Computed values

amorphous Si3N4 with surface densities of 4.3 NH2 and 4.3 NH per nm², reaction [C2H3O2]* + Mo(cht)(CO)3 → [C2H3O2]Mo(cht)(CO)2* + CO (Mo(cht)(CO)3 = tricarbonyl(cycloheptatriene)molybdenum) at a full inhibitor layer of acetic acid (bound by AcOH + NH2* → C2H3O2* + NH3; 4.3 per nm²), less one molecule per cell,, supercell area of 1.16 nm²
functional: r2SCAN+rVV10
remark: not checked against measurements; an unconfirmed saddle; its edge-sharing tetrahedra may be unusually reactive; one patch of a glass that a learned potential made; the slab has a lower form
ΔE_TS (vs. separated reactants): 0.72 eV
activation barrier relative to the adsorbed state: 1.58 eV

asymmetric Σ23 high-angle grain boundary of bcc Mo, (5 -14 3)/(-5 -13 6), 40.5°, hosting an C interstitial, stability rank 52 (of 82 sites, from the most stable down) by ML interatomic potential, 0.66 solute atoms per nm² of area
functional: r2SCAN + Landauer transport
remark: this method missed its lab check on pure metals' clean boundaries
solute-induced increase in specific grain boundary resistance: 0.049 fΩ m²
RA: 0.976 fΩ m²
average electron reflection coefficient, incident from the (5 -14 3) grain: 54.7 %
average electron reflection coefficient, incident from the (-5 -13 6) grain: 54.0 %
specific Landauer conductance (per unit area): 0.5564 ×10¹⁵ S/m²

amorphous SiO2 surface with an OH density of 4.1 nm⁻², ZrCl4 adsorbed on a full inhibitor layer of (dimethylamino)trimethylsilane (bound by SiMe3(NMe2) + H* → SiC3H9* + C2H7N; 2.8 per nm²), less one molecule per cell,, supercell area of 1.45 nm²
functional: transition-state theory on optB88-vdW//r2SCAN+rVV10
remark: not checked against measurements; one patch of a glass that a learned potential made; the slab has a lower form; with estimated vibrations
activation energy of non-dissociative desorption at 250 °C (Arrhenius): 1.01 eV
base-10 logarithm of the rate constant for desorption of the intact molecule in s⁻¹ at 150 °C: 5.4
base-10 logarithm of the rate constant for desorption of the intact molecule in s⁻¹ at 250 °C: 7.7
base-10 logarithm of the rate constant for desorption of the intact molecule in s⁻¹ at 350 °C: 9.2

aqueous conversion of [La(C2H3O2)(H2O)8]²⁺ (tricapped trigonal prismatic, singlet, ligand bound by 1 carboxyl O) to [La(C2H3O2)(H2O)7]²⁺ (tricapped trigonal prismatic, singlet, ligand bound by 2 carboxyl O), balanced by liquid water; ligand, in any protonation state: acetate
functional: PBE0-D3(BJ)/SMD//B3LYP-D4 with no outer waters
remark: not checked against measurements
ΔG⦵ at 25 °C: -5.1 kJ/mol

4H-SiC(0001), with one H on each top Si atom, etch step (*C)3SiH + H(g) → (*C)2SiH2 + *C• (H• breaking the Si-C back bond, from the Si side), 0.98 nm² cell
functional: r2SCAN+rVV10
remark: on the hexagonally stacked one of this polytype's two terraces; charges from the smooth valence density
QTAIM charge of the reacting C atom in the transition state: -2.32 e
QTAIM charge of the reacting Si atom in the transition state: 2.58 e
QTAIM charge of the reacting H atom in the transition state: -0.57 e

a-In-Zn-O (cation ratio In:Zn = 1:2), Zn atom (bonded to 4 O; 3.98 Å from the defect) (the lower in shift of 2 such) at interstitial H (charge +1; as a hydroxyl; nearest metals Zn at 2.3 Å, In at 2.6 Å, In at 2.8 Å, In at 2.9 Å and Zn at 3.2 Å)
functional: r²SCAN
remark: not checked against measurements; a learned potential made the glass; without the cell's charged background, about 0.2 eV higher per unit of positive charge; with the core hole its sign may differ
Zn 1s binding energy shift in the initial-state approximation, relative to the Zn mean in the pristine film: 0.07 eV
initial-state contribution to the Zn 1s binding energy shift, referenced to the same atom with no defect present: 0.01 eV

Si3N4 layer on the (001) surface of silicon, Si atom (bonded to 4 N at 1.72 to 1.78 Å; 3.5 Å from the defect's centre; 3.5 Å into the amorphous Si3N4 from the interface) at interstitial H (charge -1; 1.1 Å into the amorphous Si3N4 from the interface) in a stack
functional: HSE06 ΔSCF
remark: atoms' shifts narrowly missed their lab check; one small model of the interface; the frozen core made Si's shifts 12% too large in test molecules
Si 2p CLS vs. the same atom with the defect absent: -0.37 eV

amorphous Al2O3 surface with an OH density of 7.2 nm⁻², reaction [C6H6N]* + Ru(tmm)(CO)3 → [C6H6N]Ru(tmm)(CO)2* + CO (Ru(tmm)(CO)3 = tricarbonyl(trimethylenemethane)ruthenium) at a full inhibitor layer of aniline (bound by aniline + OH* → C6H6N* + H2O; 4.5 per nm²), cell footprint 1.11 nm², gas pressure set to 10 Pa
functional: transition-state theory on rev-vdW-DF2//r2SCAN+rVV10
remark: not checked against measurements; from a constrained structure, not a true saddle; one patch of a glass that a learned potential made; the final products' energy is unknown; the slab has a lower form; with estimated vibrations
log10 of the net rate per site in s⁻¹ at 150 °C, ignoring competing reactions: -83.1
log10 of the net rate per site in s⁻¹ at 250 °C, ignoring competing reactions: -67.6
log10 of the net rate per site in s⁻¹ at 350 °C, ignoring competing reactions: -57.0

TlLu3C [Pm-3m], DFT-r2SCAN optimised crystal structure
functional: r²SCAN
remark: its Fermi surface is small, so slight doping could change this greatly
ballistic conductance per unit area across the (001) plane: 0.0382 ×10¹⁵ S/m²
ballistic conductance per unit area across the (110) plane: 0.0347 ×10¹⁵ S/m²
ballistic conductance per unit area across the (111) plane: 0.0355 ×10¹⁵ S/m²

P2 adsorbate on the Ni/Si-terminated NiSi(111) facet
functional: RPBE//rev-vdW-DF2
remark: the same calculation in rev-vdW-DF2 missed its lab check
formation energy relative to PH3(g) and H2(g): -1.17 eV

O vacancy near the interface of monoclinic HfO2(001) on amorphous SiO2, 2.6 Å into monoclinic HfO2 from interface 2, site bonded to 4 Hf
functional: HSE
remark: one site in one model
net spin moment of the cell at charge +1: 1 Bohr magnetons
smallest Hf-Hf interatomic distance across the vacant site (charge state +1): 3.44 Å
largest Hirshfeld atomic magnetic moment, on Hf, in charge state +1: 0.21 Bohr magnetons

nitrogen substituting for oxygen in amorphous indium gallium zinc oxide (In:Ga:Zn = 5:1:6), O site, first coordination shell in the undefected structure: 3 In at 2.14, 2.20, 2.21 Å
functional: HSE06 (relaxed in HSE06)
remark: a learned potential made the glass; not checked against measurements, and a related check on crystals missed; the RPA puts such levels lower in energy; one site in one model
E_c − ε(+1/-1): 0.26 eV

La,F-codoped polar orthorhombic ZrO2 (Pca2₁) with La on 6.25% of cation sites and F on 3.12% of anion sites, relaxed lattice parameters and positions (zero stress), one Zr30La2O62F2 SQS, no configurational averaging
functional: HSE
remark: not checked against measurements
K_VRH: 192 GPa
VRH shear modulus: 96 GPa

Si3Ge:Sb (P-4m2, [Sb] = 2.5×10²⁰ cm⁻³, 0.694% of Si sites), ordered alloy, periodic array of neutral dopants, site beside 2 Si and 2 Ge, at the undoped r2SCAN lattice, site symmetry mm2
functional: r²SCAN
remark: the same calculation in HSE06 missed its lab check; another form is close in energy, and other methods may prefer it
optical effective mass change with SOC relative to the value without SOC (undoped host, rigid bands, equal electron count): 0.0 %

In2O3 (amorphous), O atom (bonded to 4 In at 2.17 to 2.38 Å), melt-quench model no. 3, without defects
functional: r²SCAN
remark: such values missed their lab check; a learned potential made the glass
¹⁷O quadrupolar coupling constant C_Q: 2.30 MHz
electric-field-gradient (EFG) asymmetry η: 0.74

Ni [Fm-3m], N_i diffusion, FM state, at the energy maximum along the 3D migration path, N 4-fold coordinated to Ni
functional: RPBE
q_Bader(N): -0.92 e
volume of the N atom's Bader basin: 7.8 Å3
atomic magnetic moment of nitrogen: 0.01 Bohr magnetons
net magnetic moment change vs. the perfect lattice: -2.9 Bohr magnetons

the gas-phase dissociative ionization e⁻ + SiHCl3 → SiHCl2 + Cl⁺ + 2 e⁻
functional: ωB97M-V//ωB97X-D3(BJ)
remark: not checked against measurements
thermochemical threshold at 0 K: 17.77 eV

InGaZnO4 (amorphous), O atom (bonded to 1 In, 1 Ga and 1 Zn; to 1 In, 1 Ga and 2 Zn without the defect; 3.01 Å from the defect) at interstitial H (charge -1; as H on metal; nearest metals Ga at 1.6 Å, Zn at 1.8 Å, Zn at 2.9 Å, Zn at 3.2 Å and Zn at 3.3 Å)
functional: r²SCAN
remark: not checked against measurements; a learned potential made the glass; the structure isn't a minimum in HSE06; usually not the lowest form at this charge; without the cell's charged background, about 0.2 eV higher per unit of positive charge; with the core hole its sign may differ
O 1s binding energy shift in the initial-state approximation, relative to the O mean in the pristine film: 0.21 eV
initial-state contribution to the O 1s binding energy shift, referenced to the same atom with no defect present: -0.58 eV

gaseous C2H4, name: ethylene
functional: binary-encounter-Bethe (BEB) theory on Hartree-Fock orbitals with an ωB97M-V threshold
remark: not checked against measurements
electron-impact ionisation rate coefficient for Maxwellian electrons at kT = 2 eV: 1e-16 m³/s
electron-impact ionisation rate coefficient for Maxwellian electrons at kT = 3 eV: 9.1e-16 m³/s
electron-impact ionisation rate coefficient for Maxwellian electrons at kT = 5 eV: 6.2e-15 m³/s
electron-impact ionisation rate coefficient for Maxwellian electrons at kT = 10 eV: 3.4e-14 m³/s

aqueous oxidation of the Si-Si bond of SiH(OH)-SiH2 in the ring SiH(OH)(SiH2)4 (a cluster model of amorphous silicon) by peracetic acid, 3 extra explicit H2O, [etchant] = 1 M, multistep oxidation pathway
functional: PBE0-D3(BJ)/SMD//B3LYP-D4
remark: this method missed its lab check; the change with temperature is unreliable
log10 of the Eyring rate constant per bond (s⁻¹) at 80 °C and 1 M etchant: -0.2

gaseous SiCpCl, name: chloro(cyclopentadienyl)silicon
functional: ωB97M-V//ωB97X-D3(BJ)
proportion of Si 3p character in the extra electron's orbital at the rearranged anion geometry: 86 %
proportion of Cl 3p character in the extra electron's orbital at the rearranged anion geometry: 6 %
proportion of C 2p character in the extra electron's orbital at the rearranged anion geometry: 5 %
r_rms of the excess-electron orbital (rearranged anion): 2.0 Å

product complex of the gas-phase ligand exchange Ir(EtCp)(cod) + Al(CH3)3 → Ir(CH3)(cod) + Al(EtCp)(CH3)2, singlet; cod: 1,5-cyclooctadiene
functional: ωB97M-V//ωB97X-D3(BJ)
remark: not checked against measurements
relative enthalpy ΔH at 298 K (isolated reactants taken as zero): 22.0 kJ/mol

reaction RhCl(PF3)2(g) → Rh(s) + 2 PF3(g) + 1/2 Cl2(g)
functional: optB88-vdW//rev-vdW-DF2
remark: this method missed its lab check, putting depositions too far uphill
electronic reaction energy ΔE_r: 0.77 eV
ΔG at 200 °C with each gas at 1 bar: -0.35 eV
ΔG at 300 °C with each gas at 1 bar: -0.56 eV
ΔG at 400 °C with each gas at 1 bar: -0.76 eV

gaseous C2HF, name: fluoroacetylene
functional: PBE0-D3(BJ)//ωB97X-D3(BJ)
ionization energy without geometry relaxation: 11.21 eV
IP_ad: 10.94 eV